SOGGA gives L21 Co2FeGe (-1% isotropic strain within the (110) plane) (remark: doubtful: the average over energy may be far from the value at the Fermi level itself, and can even change the other way) a N(E) within ~0.2 eV of E_F of 1.205 states/eV per atom. HISS gives Mo3Pt5 in Pmm2 a N(E) within ~0.2 eV of E_F of 0.575 states/eV per atom. r²SCAN predicts that Hg4SSe2Te in P4mm has a N(E) within ~0.2 eV of E_F of 0.500 states/eV per atom. OFR2 gives Ga3InN3Sb in Cm a N(E) within ~0.2 eV of E_F of 0.482 states/eV per atom. DFT-LDA predicts that MnPd2Al4 in R-3m has a N(E) within ~0.2 eV of E_F of 0.643 states/eV per atom, a spin polarization near the Fermi level of -67.11 %, a maximum site-projected spin moment of 1.770 μ_B, a spin-orbit-induced magnetic anisotropy energy (positive for an easy axis) of -0.014 meV atom⁻¹, a uniaxial magnetocrystalline anisotropy constant K_u (positive for easy axis) of -0.155 MJ/m³ and an element-resolved orbital moment for the most magnetic element of 0.050 μ_B. GGA-PBEsol predicts that Zn4NiLu in F-43m (keeping the LuRuZn4 lattice) has a N(E) within ~0.2 eV of E_F of 0.608 states/eV per atom. r²SCAN-L gives MoTi2Ge2Si4 in C222 a N(E) within ~0.2 eV of E_F of 0.305 states/eV per atom. WC predicts that TiSc4Te3 in Pm-3m has a N(E) within ~0.2 eV of E_F of 1.330 states/eV per atom and a spin polarization near the Fermi level of -4.71 %. r²SCAN predicts that Ca6La in R-3 has a N(E) within ~0.2 eV of E_F of 1.470 states/eV per atom. TASK gives Al4CuAg2 in R3m (-3% isotropic strain within the (0001) plane) a N(E) within ~0.2 eV of E_F of 0.247 states/eV per atom. HSE gives PdCr2Te6 in P-31m (at p = 2 GPa) a N(E) within ~0.2 eV of E_F of 0.279 states/eV per atom, a spin polarization near the Fermi level of 13.12 % and a maximum site-projected spin moment of 3.095 μ_B. GGA-PBEsol predicts that Ru3Si4 in C2/m has a N(E) within ~0.2 eV of E_F of 0.370 states/eV per atom. SCAN+rVV10 predicts that MoReSe4 in Cmm2 has a N(E) within ~0.2 eV of E_F of 0.404 states/eV per atom. BEEF-vdW predicts that Sc3HfCo4 in Pmmm (-1.5% biaxial strain in the (001) plane) has a N(E) within ~0.2 eV of E_F of 0.439 states/eV per atom, a spin polarization near the Fermi level of 45.01 % and a maximum site-projected spin moment of 0.595 μ_B. DFT-LDA gives Bi3Ga3Au4 in P3m1 (-1% isotropic strain within the (0001) plane) a N(E) within ~0.2 eV of E_F of 0.439 states/eV per atom. HISS predicts that In2Au in Fm-3m has a N(E) within ~0.2 eV of E_F of 0.293 states/eV per atom and a mean magnitude of the group velocity on the Fermi surface of 14.28 10⁵ m/s. r²SCAN predicts that Nb5Ag2 in I4/mmm (+2.4% biaxial strain in the (110) plane, other dimensions held) has a N(E) within ~0.2 eV of E_F of 0.860 states/eV per atom, a strain-induced change in total energy of 19.05 meV atom⁻¹ and a ⟨σ_∥⟩ (tension positive) of 7.056 GPa. r²SCAN gives NiCo4 in Immm (+1.6% isotropic strain within the (100) plane) a N(E) within ~0.2 eV of E_F of 0.884 states/eV per atom, a spin polarization near the Fermi level of -70.15 % and a maximum site-projected spin moment of 1.943 μ_B. SOGGA gives Pt2IrGe4 in C2/m a N(E) within ~0.2 eV of E_F of 0.266 states/eV per atom. optB86b-vdW predicts that ZrLu3As4 in Cmmm has a N(E) within ~0.2 eV of E_F of 0.247 states/eV per atom. OFR2 predicts that AgZrSi2 in P4/nmm has a N(E) within ~0.2 eV of E_F of 0.436 states/eV per atom. DFT-LDA predicts that potassium hexaboride in Pm-3m has a N(E) within ~0.2 eV of E_F of 0.255 states/eV per atom. r²SCAN gives Bi2ZnZr6 in P-62m a N(E) within ~0.2 eV of E_F of 0.506 states/eV per atom. r²SCAN-L predicts that Nb3B4 in Immm (under +3% shear between [010] and [100]) has a N(E) within ~0.2 eV of E_F of 0.301 states/eV per atom, a strain-induced change in total energy of 7.137 meV atom⁻¹ and a shearing stress of 7.282 GPa. GGA-PBEsol gives V5Se4 in I4/m (+2.25% isotropic strain within the (001) plane) (remark: doubtful: the average over energy may be far from the value at the Fermi level itself, and can even change the other way) a N(E) within ~0.2 eV of E_F of 0.689 states/eV per atom. GGA-PBEsol predicts that WV3Ta2 in R-3m (under biaxial strain of +2% in the (11-20) plane, other dimensions fixed) (remark: doubtful: the average over energy may be far from the value at the Fermi level itself, and can even change the other way) has a N(E) within ~0.2 eV of E_F of 0.620 states/eV per atom. AM05 gives Ta3Ni in Pm-3n a N(E) within ~0.2 eV of E_F of 0.980 states/eV per atom. GGA-PBEsol gives Nb3TiC2P2 in P3m1 a N(E) within ~0.2 eV of E_F of 0.271 states/eV per atom. MS1 gives PbY2Si in Amm2 a N(E) within ~0.2 eV of E_F of 0.502 states/eV per atom and a mean magnitude of the group velocity on the Fermi surface of 4.745 10⁵ m/s. OFR2 gives niobium(IV) sulfide in R-3m a N(E) within ~0.2 eV of E_F of 0.640 states/eV per atom and a mean magnitude of the group velocity on the Fermi surface of 4.157 10⁵ m/s. PBEsol+SOC gives LiRu3C in Pm-3m (on the lattice of LiFe3C) a N(E) within ~0.2 eV of E_F of 0.966 states/eV per atom. MGGAC gives Ga2Y2Se in R-3m (-3% isotropic strain within the (0001) plane) a N(E) within ~0.2 eV of E_F of 0.185 states/eV per atom.